Calculated properties

isolated neutral Li–V diatomic system, lowest electronic state found, spin-unrestricted
functional: scalar-relativistic r2SCAN
⟨S**2⟩ at r = 0.07 Å: 6.01
⟨S**2⟩ at r = 0.1 Å: 6.01
⟨S**2⟩ at r = 0.125 Å: 2.00
⟨S**2⟩ at r = 0.15 Å: 2.00
⟨S**2⟩ at r = 0.2 Å: 2.00
⟨S**2⟩ at r = 0.25 Å: 2.00

isolated neutral As–Tc diatomic system, lowest electronic state found, spin-unrestricted
functional: scalar-relativistic r2SCAN
⟨S**2⟩ at r = 1.3 Å: 2.01
⟨S**2⟩ at r = 1.4 Å: 2.01
⟨S**2⟩ at r = 1.5 Å: 2.01
⟨S**2⟩ at r = 1.6 Å: 2.01
⟨S**2⟩ at r = 1.8 Å: 2.04
⟨S**2⟩ at r = 2 Å: 6.13

isolated neutral Ge–Kr diatomic system, lowest electronic state found, spin-unrestricted
functional: scalar-relativistic r2SCAN
⟨S**2⟩ at r = 0.25 Å: 2.00
⟨S**2⟩ at r = 0.3 Å: 0.00
⟨S**2⟩ at r = 0.35 Å: 0.00
⟨S**2⟩ at r = 0.4 Å: 0.00
⟨S**2⟩ at r = 0.45 Å: 0.00
⟨S**2⟩ at r = 0.5 Å: 0.00

isolated neutral He–Pd diatomic system, lowest electronic state found, spin-unrestricted
functional: scalar-relativistic r2SCAN
⟨S**2⟩ at r = 1.3 Å: 0.00
⟨S**2⟩ at r = 1.4 Å: 0.00
⟨S**2⟩ at r = 1.5 Å: 0.00
⟨S**2⟩ at r = 1.6 Å: 0.00
⟨S**2⟩ at r = 1.8 Å: 0.00
⟨S**2⟩ at r = 2 Å: 0.00

isolated neutral H–Re diatomic system, lowest electronic state found, spin-unrestricted
functional: scalar-relativistic r2SCAN
⟨S**2⟩ at r = 0.3 Å: 6.02
⟨S**2⟩ at r = 0.35 Å: 6.02
⟨S**2⟩ at r = 0.4 Å: 6.02
⟨S**2⟩ at r = 0.45 Å: 6.02
⟨S**2⟩ at r = 0.5 Å: 6.02
⟨S**2⟩ at r = 0.6 Å: 6.03

isolated neutral Ga–Sn diatomic system, lowest electronic state found, spin-unrestricted
functional: scalar-relativistic r2SCAN
⟨S**2⟩ at r = 0.3 Å: 0.75
⟨S**2⟩ at r = 0.35 Å: 1.75
⟨S**2⟩ at r = 0.4 Å: 0.75
⟨S**2⟩ at r = 0.45 Å: 0.76
⟨S**2⟩ at r = 0.5 Å: 0.75
⟨S**2⟩ at r = 0.6 Å: 0.76

an isolated pair of neutral Sb and Ta atoms, lowest electronic state found, spin-unrestricted
functional: scalar-relativistic r2SCAN
⟨S**2⟩ at r = 1.5 Å: 2.49
⟨S**2⟩ at r = 1.6 Å: 2.72
⟨S**2⟩ at r = 1.8 Å: 2.01
⟨S**2⟩ at r = 2 Å: 2.01
⟨S**2⟩ at r = 2.2 Å: 2.04
⟨S**2⟩ at r = 2.4 Å: 2.18

an isolated pair of neutral Ca and I atoms, lowest electronic state found, spin-unrestricted
functional: scalar-relativistic r2SCAN
⟨S**2⟩ at r = 0.25 Å: 0.79
⟨S**2⟩ at r = 0.3 Å: 3.79
⟨S**2⟩ at r = 0.35 Å: 0.76
⟨S**2⟩ at r = 0.4 Å: 0.76
⟨S**2⟩ at r = 0.45 Å: 0.76
⟨S**2⟩ at r = 0.5 Å: 0.76

isolated neutral N–Pt diatomic system, lowest electronic state found, spin-unrestricted
functional: scalar-relativistic r2SCAN
⟨S**2⟩ at r = 0.5 Å: 3.76
⟨S**2⟩ at r = 0.6 Å: 3.76
⟨S**2⟩ at r = 0.7 Å: 0.76
⟨S**2⟩ at r = 0.8 Å: 0.76
⟨S**2⟩ at r = 0.9 Å: 0.75
⟨S**2⟩ at r = 1 Å: 0.75

isolated neutral B–Ca diatomic system, lowest electronic state found, spin-unrestricted
functional: scalar-relativistic r2SCAN
⟨S**2⟩ at r = 1.4 Å: 0.77
⟨S**2⟩ at r = 1.5 Å: 0.77
⟨S**2⟩ at r = 1.6 Å: 0.77
⟨S**2⟩ at r = 1.8 Å: 3.75
⟨S**2⟩ at r = 2 Å: 3.76
⟨S**2⟩ at r = 2.2 Å: 3.77

isolated neutral P–Zr diatomic system, lowest electronic state found, spin-unrestricted
functional: scalar-relativistic r2SCAN
⟨S**2⟩ at r = 0.2 Å: 0.75
⟨S**2⟩ at r = 0.25 Å: 0.75
⟨S**2⟩ at r = 0.3 Å: 0.75
⟨S**2⟩ at r = 0.35 Å: 0.75
⟨S**2⟩ at r = 0.4 Å: 0.75
⟨S**2⟩ at r = 0.45 Å: 0.75

isolated neutral Y–W diatomic system, lowest electronic state found, spin-unrestricted
functional: scalar-relativistic r2SCAN
⟨S**2⟩ at r = 1.4 Å: 0.75
⟨S**2⟩ at r = 1.5 Å: 0.75
⟨S**2⟩ at r = 1.6 Å: 0.76
⟨S**2⟩ at r = 1.8 Å: 1.77
⟨S**2⟩ at r = 2 Å: 3.89
⟨S**2⟩ at r = 2.2 Å: 4.07